Calculations on C on Al's site next to Si on Al's site in alpha-Al2O3 (R-3c) (charge -1, spin 1/2, about C1 symmetry, nucleus: O with 3 Al at 1.76 to 1.84 Å, 2.29 Å from the atom with the most spin) with r2SCAN on HSE06 geometries (remark: in a test radical the isotropic part was over 25% off the all-electron value) yield a ¹⁷O A_iso of -76.9 MHz and an anisotropic ¹⁷O hyperfine coupling constant b (A∥ = a + 2b) of -16.7 MHz.